Computed values

| formula | symmetry | functional | result |
|---|---|---|---|
| MnCu8 | I4/mmm | r²SCAN | d ln μ/d ln V of the magnetic moment μ 0.30; modulus of hydrostatic compression 150 GPa |
| In₄Ag₅Sr₂ | Fmmm, #69 | r²SCAN | NN Ag–In separation 2.81 angstrom; NN Sr–In separation 3.43 angstrom |
| Hf4ZrC5 | I4/m | r²SCAN | free-carrier plasma energy without interband screening 3.57 eV; lowest bulk plasmon energy 16.34 eV; absorptance averaged over the solar spectrum in the opaque limit 52 %; T_lum (film thickness 10 nm) 33 %; width of the photon-energy range with hyperbolic dispersion 0.00 eV; average imaginary part of the interband relative permittivity (800–2500 nm) 24 |
| GaPdCaGe₂ | I4mm, #107 | r²SCAN | mean Bader effective charge QB of Ca 1.44 e; mean Bader effective charge QB of Pd -0.90 e; mean Bader effective charge QB of Ga -0.06 e; mean Bader effective charge QB of Ge -0.24 e |
| InTl₃Li₂Br₆ | C2/m, #12 | r2SCAN+rVV10 | ΔE(VB1–VB2) 0.84 eV |
| AuAg₂Mg | P4/mmm, #123 | r²SCAN | mean Bader effective charge QB of Mg 1.60 e; mean Bader effective charge QB of Ag -0.30 e; mean Bader effective charge QB of Au -1.01 e |
| PtSi4P4 | P1 | r²SCAN | calculated minimum vertical gap between the valence and conduction bands 0.44 eV; calculated band gap with SOC 0.00 eV |
| Ba5RhP | P21/m | r2SCAN+rVV10 | volume per atom 44.7 A^3/atom |